Calculated properties

r2SCAN gives Li-doped tetragonal (P42/nmc) ZrO₂ with Li on 6.25% of cation sites and compensating vacancies on 4.69% of O sites (fully relaxed Zr₃₀Li₂O₆₁ supercell, one special quasi-random structure) (remark: the same calculation in r2SCAN+rVV10 missed its lab check; the tetragonal cell has distorted in this method) an energy relative to the monoclinic phase of 11.2 meV per formula unit.
r2SCAN predicts that antipolar orthorhombic (Pbca) HfO2 with Ti on 37.5% of the cation sites (stress-free, one quasi-random Hf20Ti12O64 cell) (remark: not checked against measurements) has an energy relative to the monoclinic phase of 87.3 meV per formula unit.
r2SCAN+rVV10 predicts that antipolar orthorhombic (Pbca) HfO2 with Ge on 25% of the cation sites (stress-free, one quasi-random Hf24Ge8O64 cell) (remark: not checked against measurements; the monoclinic phase is strongly distorted) has an energy relative to the monoclinic phase of 126.6 meV per formula unit.
LDA gives antipolar orthorhombic (Pbca) HfO2 with Ge on 18.8% of the cation sites (stress-free, one quasi-random Hf26Ge6O64 cell) (remark: not checked against measurements; the monoclinic phase is strongly distorted) an energy relative to the monoclinic phase of 96.5 meV per formula unit.
LDA predicts that tetragonal ZrO₂:Ge (P42/nmc, Ge at 12.5% of cations) (fully relaxed Zr₂₈Ge₄O₆₄ supercell, one special quasi-random structure) (remark: the same calculation in r2SCAN+rVV10 missed its lab check; the monoclinic phase is strongly distorted; the tetragonal cell is distorted, and is tetragonal only on average) has an energy relative to the monoclinic phase of -23.1 meV per formula unit.